Calculations on full-Heusler TiMn2Ge in Fm-3m with BEEF-vdW yield a D(E) averaged from about 0.2 eV below to about 0.2 eV above EF of 0.772 states/eV per atom, a mean Fermi speed of 2.161 10⁵ m/s, a spin polarisation in the vicinity of the Fermi level of -92.26 % and a largest atomic spin magnetic moment of 1.196 μ_B. Calculations on a substitutional Se impurity at the P site (SeP) (site 2 of 3) in monoclinic In₃Ga₄P₃As₄ in Cm, monoclinic (substitution level 1/9) with SG4 (remark: doubtful) yield an energy of substitution of -0.04 eV.